Simulation summary

Calculations on the 70° asymmetric grain boundary (10 -6 -4 1)/(8 -6 -2 -9) containing N solute atoms in close-packed hexagonal Ru (lowest arrangement found, 7.94 solute atoms per nm²) with PBEsol + Landauer transport (remark: the same calculation in r2SCAN missed its lab check on pure metals' clean boundaries; the solute changed the boundary's structure; a lower structure may exist) yield a ΔRA relative to the clean boundary of 0.101 fΩ m², a Sharvin-corrected specific resistance of 0.863 fΩ m², an average reflection probability R for electrons incident from the (10 -6 -4 1) grain of 54.8 %, an average reflection probability R for electrons incident from the (8 -6 -2 -9) grain of 60.3 % and an area-normalized Landauer conductance of 0.6666 ×10¹⁵ S/m².
With r2SCAN+rVV10 on rescaled r2SCAN geometries, we obtain for O at an interstitial site in Rh (Fm-3m, No. 225) (lowest-energy site, O coordinated by 4 Rh, relative to gas-phase O2) (remark: the same calculation in r2SCAN missed its lab check on heats of solution) a heat of solution without zero-point correction of 1.04 eV and a solution energy including r2SCAN zero-point energy of 1.10 eV.
Calculations on the reaction Ru(tmm)(CO)3 → C7H5O3Ru* + H* (by C-H scission; Ru(tmm)(CO)3 = tricarbonyl(trimethylenemethane)ruthenium) at a full inhibitor layer of ethanol (bound by EtOH → C2H5O* + ½ H2; 5.9 per nm²) on clean (110) surface of molybdenum (simulation cell cross-section 1.54 nm²) with r2SCAN+rVV10 (remark: an unconfirmed saddle; the inhibitors move aside, over an unknown barrier) yield a r‡(C–H) for the reacting atoms of 1.58 angstrom, a r‡(H–Mo) for the reacting atoms of 1.78 angstrom and a r‡(C–Mo) for the reacting atoms of 2.31 angstrom.
Calculations on the Br-loss channel forming LaBr2⁻ in DEA to gaseous LaBr3 with CCSD(T)//ωB97X-D3(BJ) (remark: not checked against measurements) yield a thermochemical reaction threshold ΔE(0 K) of 3.09 eV.
Calculations on a missing N atom next to a Si antisite on the N site in β-Si3N4 (on N bonded to 3 Si at 1.74 Å on average and N bonded to 3 Si at 1.74 Å on average, magnetization 0 μB per cell at charge 0 and 1 μB per cell at charge -1, not the lowest-energy form at charge 0) with DFT-r2SCAN (remark: one charge is never the lowest (negative U); such values missed their lab check) yield a spectral width of the emission at T = 0 K (e⁻ capture, initial q = 0) of 0.49 eV and a spectral width of the emission at T = 0 K (h⁺ capture, initial q = -1) of 0.47 eV.
Calculations on monolayer BN on a polar monolayer of α-In2Se3-type In2Te3 (√3×√3 on 1×1 cells, rotated by 30°, the polar layer strained to fit, as the polar layer's dipole switches from away from BN to toward it) with rev-vdW-DF2 with spin-orbit coupling (remark: not checked against measurements) yield a change in the interlayer electrostatic potential offset (mean over BN atoms minus mean over polar-layer atoms) of 0.766 V.
With DFT-HSE06, we obtain for O vacancy with added N near the amorphous SiO2/amorphous InGaZnO4 interface (model 2) (a-SiO2 side of interface 1, d = 5.7 Å) (remark: one site in one model; this method missed its lab check) an ε(+1/0) − E_VBM, a-InGaZnO4 of 0.25 eV and an ε(0/-1) − E_VBM, a-InGaZnO4 of 2.48 eV.
With PBEsol ΔSCF on r2SCAN+rVV10 geometries, we obtain for a surface Al atom (bonded to 4 O, and to F of the adsorbate; 2.4 Å below the adsorbate-free surface's top heavy atom) beside intact adsorbed MoF6 on a-Al2O3 (7.2 OH/nm²) (surface concentration Γ = 0.90 nm⁻²) (remark: its lab check passed, but had no case like this; one small patch, and a learned potential made the glass; the surface is metastable, as it has a lower form; includes a rearrangement of the slab; at best metastable, as a reacted form is lower; a bond of the surface opens) an Al 2p3/2 core-level shift with respect to the substrate line of 0.95 eV.
With r2SCAN-D4//ωB97X-D3(BJ), we obtain for the gas-phase dissociative electron attachment e⁻ + TeH(OMe) → TeH + OCH3⁻ (remark: not checked against measurements) a thermochemical reaction threshold ΔE(0 K) of 0.42 eV.
Calculations on one Cl2 molecule in porous organosilicate glass (SiCOH) with two methyl groups to three Si (modelled as Si27C18O45H54) (at one cell's bottleneck, centred 3.03 Å from the nearest atom of the undisturbed glass, closest contact Cl to H 2.64 Å) with r2SCAN on r2SCAN+rVV10 geometries (remark: not checked against measurements; the glass is a bond-switching model; for the intact gas, which may also react with the glass; a lower path may be missing) yield an energy barrier for permeation from the gas phase to the highest saddle point on the most favourable path through the glass of -0.12 eV and an E_a for diffusion (highest transition state on the easiest route through the glass vs. the most stable site) of 0.09 eV.
With r2SCAN with HSE06 band edges + a hydrogenic model with r2SCAN's band mass, we obtain for H at an interstitial site in cassiterite (SnO2) (dopant-favourable growth limit, μ_H − μ_H(elemental) = -0.71 eV) (remark: not checked against measurements) a defect formation energy at the valence band maximum (q = 0) of 0.90 eV.
With r2SCAN on PBEsol geometries, we obtain for randomly placed interstitial H atoms in WSi2 (I4/mmm) (12.2 per 100 lattice sites) an approximate relative contribution of tungsten to the PDOS at E_F of 67 %, an approximate relative contribution of silicon to the PDOS at E_F of 33 % and an approximate relative contribution of hydrogen to the PDOS at E_F of 0.0 %.
Calculations on a Si dangling bond (two O neighbors and one Si neighbor) near the interface between SiO2 and Si0.75Ge0.25(110) pseudomorphically strained to Si (1.4 Å into the amorphous SiO2 from interface 1, total charge 0, reaction: Si• + H2O → Si-OH + H) with DFT-HSE06 (remark: one path at one site in one model; the released atom ends up bonded, not free; an end point may not be fully relaxed; the path dips below its start; not checked against measurements) yield a ΔE_IS vs. DB⁰ + H2O(g) of -0.10 eV.
With PBEsol on r2SCAN geometries, we obtain for Ti migration by the vacancy mechanism in TaC (Fm-3m) (on Ta's site, paired with a vacancy of Ta) (remark: the same calculation in r2SCAN missed its lab check) an extrinsic diffusion activation energy (fixed vacancy concentration) of 5.72 eV.
With HSE06 on r2SCAN geometries, we obtain for a Ga atom (bonded to 4 O; 3.56 Å from the defect) at interstitial H (charge +1; as a hydroxyl; nearest metals In at 2.7 Å, In at 2.7 Å, In at 2.7 Å, Ga at 3.0 Å and In at 3.3 Å) in a-In-Ga-O (cation ratio In:Ga = 1:1) (remark: such values missed their lab check; a learned potential made the glass; the sign means little, as η is near 1) a gallium-71 quadrupolar coupling C_Q of -23.2 MHz.
With r2SCAN+rVV10 on rescaled rev-vdW-DF2 geometries, we obtain for Si-terminated tetragonal MoSi2(112) with one Mo atom 5.0 Å below the surface replaced by B (off-site relaxation of B) (remark: the same calculation in rev-vdW-DF2 missed its lab check on pure metals; metastable, as the impurity lies lower away from the site) a ΔE for host + BH3(g) → host with B in place of one Mo + 3/2 H2(g) + Mo(s) of 4.59 eV.